Calculated properties

LAK on r²SCAN geometries gives an H atom (of a hydroxyl; nearest O at 0.996 and 1.62 Å; its O has Ga at 1.92 Å (which has 4 O), In at 2.24 Å (5 O)) at interstitial H (charge -1; as a hydroxyl; nearest metals Ga at 2.6 Å, In at 2.7 Å, Ga at 2.8 Å, Ga at 2.9 Å and Ga at 3.2 Å) in amorphous In-Ga oxide (In:Ga = 1:5) (remark: such values missed their lab check, which had only other elements; a learned potential made the glass; metals trap two of the electrons, and in HSE06 such forms are almost never as stable as charge +1; includes a lasting rearrangement of the glass) a C_Q(²H) of 0.198 MHz and an EFG asymmetry parameter η of 0.11.